Computed values

We ran r2SCAN meta-GGA on Co1 O48 Rh8 Sr7 Te8 (space group P1) and found that its shear modulus G is 42 GPa and its Young's modulus is 108 GPa.